Computed values

With r²SCAN+rVV10, we obtain for the etch step (*Ge)(*GeH)2GeCl + Cl2(g) → (*Ge)(*GeH)GeCl2 + *GeHCl (Cl2 breaking the Ge-Ge chain bond) on hydrogen-terminated germanium (110) with one Ge-H bond per top-layer atom (cell area 1.36 nm²) (remark: not checked against measurements) a reaction energy (from the separated reactants to the product, at the best site found) of -1.23 eV.

Calculations on Ga on Zr's site next to a vacancy of O in monoclinic ZrO2 (P21/c) (charge -2, spin 1/2, on the O site with 3 Zr at a mean 2.09 Å, about C1 symmetry, nucleus: Zr with 7 O at 2.09 to 2.27 Å, 3.36 Å from the atom with the most spin) with r²SCAN on HSE06 geometries (remark: hardly checked against measurements for such a metal; the orbital term is left out, and may be large; the isotropic part lacks core polarization; in a test radical the isotropic part was over 25% off the all-electron value) yield an axial ⁹¹Zr hyperfine coupling b (A∥ = a + 2b) of -3.18 MHz.

Calculations on the reactant complex of the gas-phase protolysis MoCp2Cl2 + HI → MoCpCl2I + CpH (singlet state) with ωB97X-D3(BJ) yield a H-C distance (bond that the reaction forms) of 3.11 Å and a H-C Mayer bond order (bond that the reaction forms) of 0.00.

Calculations on an O atom (bonded to 1 Ga and 3 Zn; 2.95 Å from the defect) at interstitial H (charge -1; as a hydroxyl; nearest metals Zn at 2.3 Å, Zn at 2.3 Å, Zn at 2.6 Å, Zn at 2.7 Å and In at 2.8 Å) in amorphous In-Ga-Zn oxide (In:Ga:Zn = 1:3:6) with DFT-r2SCAN (remark: such values missed their lab check; a learned potential made the glass; metals trap two of the electrons, and in HSE06 such forms are almost never as stable as charge +1) yield a quadrupole coupling C_Q of ¹⁷O of -1.58 MHz and a field-gradient asymmetry η of 0.25.

Calculations on a Ga atom (bonded to 4 O; 2.54 Å from the defect) at interstitial H (charge -1; as a hydroxyl; nearest metals Ga at 2.5 Å, Zn at 2.5 Å, Ga at 2.5 Å, Ga at 2.5 Å and Ga at 2.7 Å) in amorphous InGaZnO_x (In/Ga/Zn molar ratio 1/4/1) with DFT-r2SCAN (remark: such values missed their lab check; a learned potential made the glass; metals trap two of the electrons, and in HSE06 such forms are almost never as stable as charge +1; includes a lasting rearrangement of the glass) yield a quadrupole coupling C_Q of ⁷¹Ga of 14.0 MHz and a field-gradient asymmetry η of 0.82.

Calculations on V_Ga near the interface of pseudomorphic Al0.5Ga0.5N on GaN(0001) (in Al0.5Ga0.5N, 1.0 Å from interface 2 (GaN (000-1), N face, against Al0.5Ga0.5N), 4 N neighbours) with DFT-r2SCAN (remark: one site in one model; the defect moves or rebonds away from this site; a broken-symmetry spin state; the same calculation in HSE06 missed its lab check) yield an effective correlation energy U (charge +2) of -0.86 eV and an effective correlation energy U (charge +1) of 0.52 eV.

With DFT-HSE06, we obtain for the O–Te complex (O_{P}–Te_{P}) in zinc-blende gallium phosphide (charge +1, spin 1/2, about C1 symmetry, nucleus: Ga with 1 O at 1.95 Å, 2 P at 2.34 to 2.37 Å and 1 Te at 2.67 Å, 3.76 Å from the atom with the most spin) (remark: this charge is never the stable one; the isotropic part lacks core polarization) a principal ⁶⁹Ga hyperfine value (smallest in size) of 97.4 MHz, a principal ⁶⁹Ga hyperfine value (middle in size) of 99.0 MHz and a principal ⁶⁹Ga hyperfine value (largest in size) of 112 MHz.

Calculations on SiH3Cl* → SiH3* + Cl* over Si-terminated NiSi2(111) in the presence of 1.7 PF3 per nm² (supercell area of 1.15 nm²) with RPBE//rev-vdW-DF2 (remark: any barrier to entering the layer is left out; only an estimate, as no saddle converged) yield an energy of the transition state relative to the gas-phase reactant of 0.84 eV.

With r²SCAN+rVV10//rev-vdW-DF2, we obtain for hydrogen loss from adsorbed CH3CH(CH3)OH (CH3CH(CH3)OH* → CH3CH(CH3)O* + H*) on the Ru(0001) slab carrying 1.9 preadsorbed C5H4Me groups per nm² (supercell area of 1.59 nm²) (remark: the same calculation in rev-vdW-DF2 missed its lab check on clean surfaces' barriers) an activation barrier from the adsorbed reactant of 0.63 eV.

Calculations on the gas-phase ion-pair formation e⁻ + MoCpH(CO) → MoCpH⁻ + CO⁺ + e⁻ with CCSD(T)//ωB97X-D3(BJ) (remark: not checked against measurements; some of this molecule's thresholds have a large triples correction) yield a thermochemical threshold energy at 0 K of 14.96 eV.

With ωB97X-D3(BJ), we obtain for the gas-phase protolysis W(NH2)2Br3 + NH3 → W(NH2)3Br2 + HBr a W-N distance (new bond in the first product) of 1.94 Å, a W-N Mayer bond order (new bond in the first product) of 1.28, a Hirshfeld charge on the W in the first product of 0.57 e, a H-Br distance (new bond in the second product) of 1.42 Å and a H-Br Mayer bond order (new bond in the second product) of 0.99.

Calculations on the band of the antisymmetric W-Cl stretch of Cl bonded to Mo and W (one mode per cell) at the reacting site after the step WCl5 → WCl4* + Cl* on Mo(110) (clean) (1.1 nm² surface cell) with rev-vdW-DF2 (remark: such values missed their lab check in r2SCAN+rVV10; the product may have lower forms) yield a harmonic wavenumber of 302 cm-1.

Calculations on Al(EtCp)(CH3)2 adsorbed on Al-terminated NiAl(100) with r²SCAN+rVV10//rev-vdW-DF2 (remark: the same calculation in rev-vdW-DF2 missed its lab check on binding energies; an adsorbate's ring lies on the surface, and has nearly left its metal) yield a harmonic free energy of adsorption at 10 Pa (200 °C) of -1.44 eV, a harmonic free energy of adsorption at 10 Pa (300 °C) of -1.10 eV and a harmonic free energy of adsorption at 10 Pa (400 °C) of -0.76 eV.

Calculations on the arsenic dangling bond backed by one indium and two gallium atoms in the vicinity of the Al2O3/In0.5Ga0.5As(110) interface (1.0 Å into the In0.5Ga0.5As from interface 1, the upper (110) face of In0.5Ga0.5As against Al2O3, total charge 0, reaction: As• + NH3 → As-NH2 + H) with RPBE + transition-state theory with a kT/h prefactor (remark: one path at one site in one model; the released atom ends up bonded, not free; an end point may not be fully relaxed; more than one step, with one saddle converged; not checked against measurements) yield a log10 of the zero-point-corrected reverse rate per second (at 125 °C) of 5.2 and a log10 of the zero-point-corrected reverse rate per second (at 400 °C) of 8.6.

With HSE06-D3(BJ)//r²SCAN+rVV10, we obtain for the reaction Ga(HCOO)2* + F* → Ga vacancy + GaF(HCOO)2(g) at a top Ga atom (originally bonded to 6 F) on GaF3(01-12) (6-fold coordinated site) (2.01 nm² supercell) (remark: not checked against measurements; a state may be metastable) a desorption energy of the etch product of 4.96 eV.

With ωB97M-V/SMD//B3LYP-D4 with 12 explicit outer waters plus a DLPNO-CCSD(T) correction found without them, we obtain for the exchange equilibrium [Ge(OH)6]^2- + C6H6O <=> [Ge(C6H5O)(OH)5]^2- + H2O in aqueous medium (ligand, in any protonation state: phenolate) (remark: not checked against measurements, and ωB97M-V/SMD's mean absolute error on binding constants is 2.5 log units) a log10 of the equilibrium constant at 25 °C of 2.3.

With DD-PBE0 on HSE06 geometries, we obtain for the Nb–vacancy complex (Nb_{Hf}–V_{O}) in monoclinic hafnium oxide (#14) (charge +2, spin 1/2, on the O site with 3 Hf at a mean 2.08 Å, about C1 symmetry, nucleus: O with 1 Nb at 2.07 Å and 3 Hf at 2.17 to 2.36 Å, 2.07 Å from the atom with the most spin) an isotropic ¹⁷O hyperfine coupling a of -3.97 MHz, an axial ¹⁷O hyperfine coupling b (A∥ = a + 2b) of -6.49 MHz, a quadrupole coupling eQVzz/h of ¹⁷O of -1.55 MHz and a net spin on the atom (in its Voronoi cell) of 0.069 electrons.

Calculations on an O atom (bonded to 1 Ga and 3 Zn; 3.39 Å from the defect) at interstitial H (charge -1; as a hydroxyl; nearest metals Zn at 2.5 Å, Zn at 2.5 Å, Zn at 3.3 Å, Zn at 3.4 Å and Zn at 3.6 Å) in amorphous Ga-Zn-O with Ga:Zn = 1:5 with HSE06 on r²SCAN geometries (remark: such values missed their lab check; a learned potential made the glass; it may ionize in a larger cell; metals trap two of the electrons, and in HSE06 such forms are almost never as stable as charge +1) yield a quadrupole coupling C_Q of ¹⁷O of 4.27 MHz.

Calculations on α-Ga2O3:W (R-3c) with 1.56% of Ga replaced by W (6.5 × 10^20 cm^-3) (non-SOC calculation, ordered array of neutral impurities, host at its undoped r2SCAN lattice constants) with TASK on r²SCAN geometries (remark: not checked against measurements; one dopant per cell can't show mixed charge states) yield a number of free carriers per dopant in the host's bands of 0.00.

With r²SCAN on HSE06 geometries, we obtain for Mg on Si's site next to Si on C's site in 4H-SiC (P63mc) (4H polytype, charge +3, spin 1/2, on the quasi-cubic site of C and the quasi-cubic site of Si, about Cs symmetry, nucleus: Mg with 3 C at 2.15 to 2.52 Å and 3 Si at 2.37 to 2.39 Å, part of the defect, 2.37 Å from the atom with the most spin) (remark: the sign means little, as η is near 1) a quadrupole coupling eQVzz/h of ²⁵Mg of -17.4 MHz.

Calculations on an O atom (bonded to 3 In and 1 Ga; to 2 In and 2 Ga without the defect; 3.52 Å from the defect) at an O vacancy (charge +2; the missing O was bonded to 2 In and 2 Ga; nearest metals Ga at 2.3 Å, In at 2.3 Å, Ga at 2.4 Å, In at 2.6 Å and Ga at 3.4 Å) in amorphous In-Ga-O with In:Ga = 3:1 with HSE06 on r²SCAN geometries (remark: such values missed their lab check; a learned potential made the glass; includes a lasting rearrangement of the glass; the sign means little, as η is near 1) yield a quadrupole coupling C_Q of ¹⁷O of -2.71 MHz.

Calculations on an AbC BcA-stacked parallel MgCl2-on-ZrS2 heterobilayer (stacking sequence read from the bottom up, capital letters denote anions, lattice-matched by strain) with DFT (LDA) (remark: not checked against measurements) yield an energy relative to AbC AbC stacking of 12.73 meV per unit cell, an interlayer spacing between the facing atomic planes of 3.000 Å, an electrostatic potential step (vacuum above minus below) of 71.3 mV, an interlayer shear mode of rigid layers of 15.4 cm-1 and an interlayer breathing mode of rigid layers of 41.2 cm-1.

Calculations on the reaction 2 Ru(Me-amd)2(CO)2(g) + 3/2 Si2H6(g) → Ru2Si3(s) + 4 CH3NCCH2(g) + 4 HCN(g) + 4 CO(g) + 21/2 H2(g) (Me-amd: N,N'-dimethylacetamidinate) with CCSD(T) with measured sublimation enthalpies and rev-vdW-DF2's formation energy of the solid yield a reaction enthalpy at 298 K of 10.05 eV.

Calculations on a missing arsenic atom near the interface of In0.5Al0.5As coherently grown on In0.5Ga0.5As(001) (2.2 Å into In0.5Al0.5As from interface 1, local environment 2 Al + 2 In) with DFT-HSE06 (remark: one site in one model; this method missed its lab check) yield an isotropic Al-27 hyperfine coupling of the atom with the most spin (charge state -2) of 283.0 MHz.